First-principles data

* Ca3Ni2As3 (Cmcm): DFT-r2SCAN mean Bader charge (Ca) 1.37 e, mean Bader charge (Ni) -0.28 e, mean Bader charge (As) -1.18 e
* Sc5Co2Te (I4/mcm, No. 140): DFT-r2SCAN nearest neighbours (Sc–Co) 2.66 Å, nearest neighbours (Sc–Te) 3.04 Å
* Hf3Ni2CuAl3 (P-62m, No. 189): DFT-r2SCAN absorption of a small sphere in water (400 to 700 nm) 12 μm²/μm³, absorption of a small sphere in water (700 to 1350 nm) 4.1 μm²/μm³
* K4TiS4 (P42/nmc): DFT-HSE06 calculated band gap 3.7 eV
* ZrCo2Ga5 (I4/mmm, No. 139): DFT-r2SCAN (remark: metallic, and in good metals electrons carry most of the heat) bulk over shear modulus 1.63, longitudinal sound speed 5.32 km/s, transverse sound speed 3.09 km/s, mean sound speed 3.43 km/s, Debye temperature 419 K, minimum lattice thermal conductivity 1.1 W/(m K)
* 6H-Ba3ErRu2O9: r²SCAN shifted to the HSE06 gap (remark: 4f levels left out) calculated onset above band gap 0.10 eV, onset of direct absorption at 10 per μm 1.88 eV, direct absorption at 589 nm 3.3 per μm, efficiency of an ideal solar cell 0.5 μm thick by direct absorption 26.3 %
* C10H8O6Zn (C2/c, No. 15): r²SCAN+rVV10 electrons per atom (filled shells, Zn 3d) 9.9, band centre from the valence band top (filled shells, Zn 3d) -4.72 eV, electrons per atom (filled shells, H 1s) 0.6, band centre from the valence band top (filled shells, H 1s) -5.41 eV, electrons per atom (filled shells, C 2p) 2.5, band centre from the valence band top (filled shells, C 2p) -5.40 eV
* NiAu3 (P4/mmm, No. 123): DFT-r2SCAN colour CIELAB (L*) 84, colour CIELAB (a*) 1, colour CIELAB (b*) 5, colour CIELAB (C*) 6
* monoclinic KGdW2O8: DFT-r2SCAN Neel temperature 0.42 K, mean field temperature 0.84 K, Curie Weiss temperature -0.77 K, magnon bandwidth 0.069 meV, fastest magnon speed 0.035 km/s, slowest magnon speed 0.02 km/s
* Ca2Au3Sn (Pmm2): DFT-r2SCAN resistivity times mean free path along worst axis 17.2 ×10⁻¹⁶ Ω m²
* Cs4AuHF2 (P2/m, No. 10): r²SCAN+rVV10 electron mass (along b) 0.44 m_e, electron mass (at 5° from [101]) 0.70 m_e, electron mass (at 3° from [10−1]) 1.4 m_e
* La2Ir2CuSi3 (Amm2): DFT-r2SCAN interband ε2 (3 eV) 13, interband ε2 (5 eV) 10
* Rb4RuO4 (C2/m): DFT-r2SCAN energy above hull 0.0 meV/atom, cohesive energy 3.65 eV/atom, density 4.40 g/cm³
* La4Pd5Pt2 (P2/m): DFT-r2SCAN colour CIELAB (L*) 73, colour CIELAB (a*) -1, colour CIELAB (b*) 0.00, colour CIELAB (C*) 1
* Cu2AlSe2S (Cc): DFT-r2SCAN elastic constant (C46) -8.6 GPa
* monoclinic CuF2 (P2_1/c, No. 14): r²SCAN shifted to the HSE06 gap refractive index at long wavelengths 1.62, electronic permittivity 2.62, refractive index at 589 nm 1.64, birefringence at long wavelengths 0.115, birefringence at 589 nm 0.126, Abbe number 32
* CaTa3S6 (P6_3/mcm, No. 193): DFT-HSE06 calculated band gap 0.0 eV
* ScVO2(SeO3)2 (P2_1/c, No. 14): DFT-r2SCAN electron density of states mass 16 m_e, effective density of conduction states at 300 K 1.6e+21 per cm³, distance to the next conduction band 0.00 eV, hole mass 5.0 m_e, hole density of states mass 8.3 m_e, effective density of valence states at 300 K 6e+20 per cm³
* MgHf2ZrRh4 (R-3m, No. 166): DFT-r2SCAN absorption of a small sphere in water (400 to 700 nm) 14 μm²/μm³, absorption of a small sphere in water (700 to 1350 nm) 9.1 μm²/μm³
* Ba4Au3Br (Cmmm): DFT-r2SCAN interband ε2 (0.5 eV) 61, interband ε2 (0.75 eV) 32, interband ε2 (1 eV) 20, interband ε2 (1.25 eV) 17, interband ε2 (1.5 eV) 11, interband ε2 (2 eV) 1.9
* Rb2AuAs (Cmcm, No. 63): r²SCAN with spin–orbit coupling valence spin splitting 0.00 meV, valence spin splitting coefficient α 0.00 eV Å, conduction spin splitting 0.00 meV, conduction spin splitting coefficient α 0.00 eV Å
* Ca3PbSe4 (Cmmm, No. 65): r²SCAN+rVV10 energy above hull 19 meV/atom, cohesive energy 4.47 eV/atom, density 4.99 g/cm³, formation energy with spin-orbit coupling -1.870 eV/atom
* C10H14N2NiO6 (P2_1, No. 4): r²SCAN+rVV10 elastic constant (C44) 5.5 GPa, elastic constant (C55) 6.7 GPa, elastic constant (C66) 8.7 GPa, elastic constant (C15) 1.8 GPa, elastic constant (C25) 1.5 GPa, elastic constant (C35) -4.8 GPa
* Sr8AgZn2 (Cm, No. 8): DFT-r2SCAN electrons per atom (filled shells, Ag 4d) 9.9, band centre from the Fermi level (filled shells, Ag 4d) -4.89 eV, electrons per atom (filled shells, Zn 3d) 10, band centre from the Fermi level (filled shells, Zn 3d) -7.26 eV